r2SCAN-D4//ωB97X-D3(BJ) predicts that the gas-phase dissociative ionization e⁻ + MoCl(NMe2) → MoCl + NMe2⁺ (rearranged) + 2 e⁻ (remark: not checked against measurements) has a thermochemical threshold energy at 0 K of 8.89 eV.
B2GP-PLYP-D3(BJ)//ωB97X-D3(BJ) gives the gas-phase dissociative ionization e⁻ + CoCp(py) → Co(py)⁺ + Cp + 2 e⁻ (py: pyridine) (remark: not checked against measurements) a thermochemical threshold energy at 0 K of 9.16 eV.
r2SCAN-D4//ωB97X-D3(BJ) gives the gas-phase ion-pair formation e⁻ + Sb(NEtMe)2(OH) → Sb(NEtMe)2⁺ + OH⁻ + e⁻ (remark: not checked against measurements) a thermochemical threshold energy at 0 K of 7.77 eV.
B2GP-PLYP-D3(BJ)//ωB97X-D3(BJ) gives the gas-phase dissociative ionization e⁻ + MnCp(CO)2(N2) → MnCp(CO)(N2) + CO⁺ + 2 e⁻ (remark: this method's mean absolute error is over its lab check's limit; the double hybrid and the other functionals disagree; a ground state's spin is unsure; spin-contaminated) a thermochemical threshold energy at 0 K of 17.12 eV.
ωB97M-V//ωB97X-D3(BJ) predicts that dissociative ionization of gaseous Cr(CO)₄(PH₃) by electron impact to give Cr(CO)₄ + PH₃⁺ + 2 e⁻ (remark: not checked against measurements) has a thermochemical threshold energy at 0 K of 11.12 eV.
r2SCAN-D4//ωB97X-D3(BJ) gives the gas-phase dissociative ionization e⁻ + P(OH)(OiPr)2 → P(OH)(OiPr) + OiPr⁺ (rearranged) + 2 e⁻ (remark: not checked against measurements) a thermochemical threshold energy at 0 K of 9.46 eV.
CCSD(T)//ωB97X-D3(BJ) gives the gas-phase dissociative electron attachment e⁻ + GaMe2(NEtMe) → GaMe(NEtMe) + CH3⁻ (remark: not checked against measurements) a thermochemical threshold energy at 0 K of 3.27 eV.
r2SCAN-D4//ωB97X-D3(BJ) predicts that the gas-phase dissociative electron attachment e⁻ + GaMe3(py) → GaMe2(py)⁻ + CH3 (py: pyridine) (remark: not checked against measurements; a ground state's spin is unsure) has a thermochemical threshold energy at 0 K of 2.22 eV.